Within DFT (LDA), rhombohedral GaAl3BAs5 (R3m, #160) (-0.75% biaxial strain in the (0001) plane) is found to have a calculated direct band gap of 0.285 eV.
trigonal ordered BeZnS1.75Se0.25 (P3m1, #156) was studied in DFT-HSE06, where its calculated direct band gap equals 4.134 eV.
LaCdAsO (P4/nmm) (on the lattice of LaZnAsO) was studied in DFT-HSE06, where its calculated direct band gap equals 2.040 eV.
Within DFT-HSE06, cubic indium mercury fluoride (InHgF3) (Pm-3m, #221) is found to have a calculated direct band gap of 4.159 eV.
Within DFT-PBEsol, trigonal Sc2H2ClBr3 (P3m1, #156) is found to have a calculated direct band gap of 2.712 eV.
trigonal magnesium mercury zinc telluride (MgHg2Zn3Te6) (P3m1, #156) (-1.2% uniaxial strain along [0001]) was studied in DFT-r2SCAN, where its calculated direct band gap equals 0.776 eV.
orthorhombic lead cadmium selenide (PbCd2Se3) (Imm2, #44) (on the lattice of PbCd2S3) was studied in DFT-PBEsol, where its calculated direct band gap equals 1.362 eV.
Within DFT-HSE06, InAl3Sb4 (I-42m) is found to have a calculated direct band gap of 1.692 eV.